## a free-standing (101) film of 4 cation layers cut from polar orthorhombic (Pca21) ZrO2, polar axis c, with 1 × (F⁻ added on the positive face and O replaced by F on the negative face) per 37 Å² cell
r2SCAN on r2SCAN+rVV10 geometries results
remark: not checked against measurements
surface energy σ (mean of both faces, relative to the crystal and free HF and H2O at 0 K): 0.99 J m-2
E − E$_{ref}$ (ref.: bulk monoclinic P21/c with isolated HF and H$_{2}$O at 0 K): 624.9 meV per cation
energy of the uncleaved crystal above the bulk monoclinic phase (space group P21/c): 50.0 meV per cation
per-pair energy of placing charges on the bare film's surfaces by reaction with HF and elimination of H$_{2}$O (negative means energetically favourable): -3.461 eV
ΔE$_{vac}$ (P+ surface minus P− surface): -0.69 eV

## isolated HfO$_{2}$(111) slab of 3 cation planes built from the cubic P$\bar{4}$3m phase, uncovered surfaces, symmetry kept fixed
one-shot HSE06 on r2SCAN+rVV10 orbitals and geometries results
remark: not checked against measurements; keeps its phase only while its symmetry is held
surface energy σ (mean of both faces): 1.12 J m-2
total energy relative to the bulk m-phase (P21/c): 703.7 meV per cation

## isolated Al$_{2}$O$_{3}$(100) slab of 6 cation layers built from the θ phase (C2/m), planes indexed in a 11.8 × 2.9 × 5.6 Å lattice, (2×1) surface mesh, loading of 1 H$_{2}$O/33 Å² on each face
LDA on r2SCAN+rVV10 geometries results
remark: the same calculation in r2SCAN+rVV10 missed its lab check
surface energy σ (mean of both faces, relative to the crystal and free H2O at 0 K): 0.44 J m-2
binding energy per adsorbed H$_{2}$O relative to the pristine film (negative for favorable binding): -0.965 eV

## a free-standing (010) film of 6 cation layers cut from monoclinic (P21/c) Hf0.5Zr0.5O2, Hf and Zr in alternate planes, at +1.5% biaxial strain, bare
LDA on r2SCAN+rVV10 geometries results
remark: not checked against measurements
surface energy σ (mean of both faces, relative to the equally strained crystal): 1.74 J m-2
energy relative to the unstrained bulk monoclinic (P21/c) phase: 519.6 meV per cation
energy of the equally strained parent crystal relative to the unstrained bulk monoclinic (P21/c) phase: 25.1 meV per cation
unsigned vacuum potential jump ΔV$_{vac}$ between opposite faces: 0.02 eV